Calculated properties

Compound	Symmetry	System	Theory	Remark	Result
NpAsS	P4/nmm	(001) in-plane biaxial strain of +1%	PET-OMat-S (machine-learned potential)	-	E_strained − E_unstrained 2.864 meV atom⁻¹; average in-plane stress (tensile positive) 2.207 GPa
AlGa5As4Sb2	P3m1	(0001) in-plane biaxial strain of +1.2%	N12	-	E_strained − E_unstrained 2.770 meV atom⁻¹; average in-plane stress (tensile positive) 1.636 GPa
CsCl-type PdMn	-	(001) in-plane biaxial strain of +2.4%	PBEsol	not the ground state; doubtful	E_strained − E_unstrained -3.765 meV atom⁻¹
Te2Se	P63mc	uniaxially strained by -1.5% along [0001]	MACE-MPA-0+D3(BJ) (machine-learned potential)	doubtful: it relaxed to a cell whose proportions differ from the given one's by over 8%	E_strained − E_unstrained 0.414 meV atom⁻¹; uniaxial stress (tension positive) -0.301 GPa
ilmenite-type ZnSiO3	-	(10-10) in-plane biaxial strain of +1%	r2SCAN	-	E_strained − E_unstrained 1.919 meV atom⁻¹; average in-plane stress (tensile positive) 3.668 GPa
monoclinic WZnO4	-	(010) in-plane biaxial strain of +2%	r2SCAN	-	E_strained − E_unstrained 7.068 meV atom⁻¹; average in-plane stress (tensile positive) 5.129 GPa
In4BNP4	R3m	uniaxially strained by -3.6% along [0001]	N12	-	E_strained − E_unstrained 13.85 meV atom⁻¹; uniaxial stress (tension positive) -5.941 GPa
NiPd3Fe4	I4/mmm	+1.6% biaxial strain parallel to (001), zero out-of-plane strain	SevenNet-l3i5 (machine-learned potential)	-	E_strained − E_unstrained 7.347 meV atom⁻¹; average in-plane stress (tensile positive) 5.429 GPa
FeSbSe	P21/c	+2.4% biaxial strain in the (001) plane	r2SCAN	-	E_strained − E_unstrained 17.36 meV atom⁻¹; average in-plane stress (tensile positive) 6.194 GPa
AlInTe2	Cm	uniaxially strained by +1.5% along [100]	PBEsol	-	E_strained − E_unstrained 0.896 meV atom⁻¹; uniaxial stress (tension positive) 0.708 GPa
Pt6IrMn	I4/mmm	+2.4% biaxial strain parallel to (001), zero out-of-plane strain	PET-OMat-S (machine-learned potential)	-	E_strained − E_unstrained 25.50 meV atom⁻¹; average in-plane stress (tensile positive) 10.66 GPa
MgRuCo2C	P4/mmm	-1.5% biaxial strain in the (001) plane	SevenNet-0 (machine-learned potential)	-	E_strained − E_unstrained 5.561 meV atom⁻¹; average in-plane stress (tensile positive) -5.338 GPa